{"compound": "NiAs-type TiAs", "space_group": "P63/mmc", "system": "(11-20) surface, 3.6 Å film", "method": "PET-OMat-S (machine-learned potential)", "specific surface energy [J m-2]": 0.85}